{"compound": "ZnSr2BaO4", "space_group": "Cmcm, No. 63", "system": "(130) slab, top layer a half-occupied layer of Zn, then Ba, from the bulk band edges", "method": "DFT-HSE06", "electron affinity [eV]": 0.1}
{"compound": "LiSbS2", "space_group": "R-3", "system": "(4-1-32) surface, ending in half a plane of Li6Sb6S10 over S, from the bulk band edges", "method": "DFT-HSE06", "electron affinity [eV]": 4.3}
{"compound": "SbN2F5", "space_group": "Immm, No. 71", "system": "(011) slab, top layer F, then F and SbF, from the bulk band edges", "method": "DFT-HSE06", "electron affinity [eV]": 5.5}
{"compound": "CaAgGe2O6", "space_group": "C2/c", "system": "(110) surface, ending in O over Ca, from the bulk band edges", "method": "DFT-r2SCAN", "electron affinity [eV]": 5.5}